formula & space group & case & theory & remark & result \\
\hline
Ga/P-codoped Hf0.5Zr0.5O2 in the antipolar Pbca phase, 9.38 cation% Ga and 9.38 cation% P & - & zero pressure, one Hf13Zr13Ga3P3O64 SQS & r2SCAN+rVV10 & not checked against measurements & energy relative to the monoclinic phase 151.6 meV per formula unit \\
pristine AlN(10-10) & - & reaction N2H4(g) → N2H3* + H* (dissociative adsorption; N2H3 goes to the Al atom and H to the N atom) at two top atoms that face each other across a trough (bare Al and bare N), cell area 1.23 nm² & r2SCAN+rVV10 & - & N-Al distance at the transition state (a bond that the reaction forms) 2.00 Å; H-N distance at the transition state (a bond that the reaction forms) 1.43 Å; N-H distance at the transition state (a bond that the reaction breaks) 1.25 Å; lower bound on the transition state's imaginary frequency 982 cm-1 \\
α-alumina & No. 167 & As_Al defect, M_tot = 0 μ_B at q = -2, M_tot = 1 μ_B at q = -3 & HSE06 & one charge is never the lowest (negative U) & transition level above valence band (-2/-3) 7.70 eV; transition level below conduction band (-2/-3) 0.42 eV \\
alpha-quartz SiO2 & P3221 & C on O's site next to S on O's site, in its lowest form at each charge & r2SCAN & not checked against measurements & relaxation volume (charge +1, Fermi level at the valence band top) 7.1 Å³; relaxation volume (charge +1, Fermi level at the conduction band bottom) 22.1 Å³ \\
wurtzite GaN & P63mc & Al on Ga's site next to Mn on Ga's site, charge 0, spin 2, about Cs symmetry, nucleus: Ga with 4 N at 1.94 to 1.98 Å, 3.16 Å from the atom with the most spin & r2SCAN on HSE06 geometries & the isotropic part lacks core polarization; in a test radical the isotropic part was over 25% off the all-electron value & isotropic ⁶⁹Ga hyperfine coupling a 13.4 MHz; axial ⁶⁹Ga hyperfine coupling b (A∥ = a + 2b) 0.60 MHz \\
first intermediate in the aqueous cleavage of the Ge-Ge bond of Ge(GeH3)(OH)2-GeH3 (a cluster model of germanium) by HF2⁻ & - & no further explicit waters, etchant at 1 mol/L, associative path; at this point: adduct & B3LYP-D4/C-PCM & - & Ge-Ge distance (bond to the leaving group) 2.442 Å; Ge-F distance (new bond) 1.979 Å; angle between the new bond and the bond to the leaving group 89 degrees \\
cubic AlOs & No. 221 & Pt_Os defect & r2SCAN & not checked against measurements & solution energy (against bulk Pt and bulk Os) -1.70 eV \\
reaction Co(acac)2* + H* → Co(acac)* + Hacac* on Co/Si-terminated CoSi2(110) & - & Hacac: acetylacetone (enol), acac: acetylacetonate & RPBE//rev-vdW-DF2 & a lower path, on which other bonds change too, may exist; only an estimate, as no saddle converged & activation barrier from the separately adsorbed reactants 1.92 eV \\
beta-Ga2O3 & C2/m & Sn on Ga's site next to Zn on Ga's site, charge 0, on the Ga site with 6 O at 1.94 to 2.07 Å & r2SCAN & such values missed their lab check & initial-state O 1s binding-energy shift from the perfect crystal (one atom 1.3 Å from the defect's centre) 0.03 eV; initial-state O 1s binding-energy shift from the perfect crystal (one atom 1.5 Å from the defect's centre) 0.03 eV; initial-state O 1s binding-energy shift from the perfect crystal (one atom 2.5 Å from the defect's centre) -0.42 eV; initial-state O 1s binding-energy shift from the perfect crystal (one atom 2.6 Å from the defect's centre, the 3rd highest in value of 3 sorts there) -0.33 eV; initial-state O 1s binding-energy shift from the perfect crystal (one atom 2.6 Å from the defect's centre, the 2nd highest in value of 3 sorts there) 0.26 eV; initial-state O 1s binding-energy shift from the perfect crystal (one atom 2.6 Å from the defect's centre, the highest in value of 3 sorts there) 0.40 eV \\
gaseous GaMe3(OMe2) & - & name: (dimethyl ether)trimethylgallium & CCSD(T)//ωB97X-D3(BJ) & not checked against measurements; the ion is at best metastable; a dipole-bound anion wouldn't show in this basis & adiabatic electron affinity (the anion is in loosely held pieces) -0.51 eV \\
zb-BeO:Mg with Mg on 33.3% of cation sites & - & zero pressure, one Be32Mg16O48 SQS & r2SCAN+rVV10 & not checked against measurements & lattice constant a 4.047 Å \\
gas-phase dissociative electron attachment e⁻ + PH(NEt2)2 → P(NEt2)2 + H⁻ & - & - & ωB97M-V//ωB97X-D3(BJ) & not checked against measurements & thermochemical threshold energy at 0 K 2.44 eV \\